compound & case & functional & remark & core-level Co 2p3/2 binding energy (from the Fermi level, calibrated to one measured line) [eV] \\
\hline
clean Co(0001) & surface Co atom (bonded to H and 9 Co; level with the adsorbate-free surface's top heavy atom; one of 2 alike) beside the adsorbed product of the step NMe2* → MeN=CH2* + H* (earlier: NMe2 is adsorbed alone), surface concentration Γ = 1.19 nm⁻² & RPBE ΔSCF on r2SCAN+rVV10 geometries & its lab check passed, but had no case like this; its calibration, in a metal, may not carry over; the product may have lower forms; about the mean of a spin-split line & 778.18 \\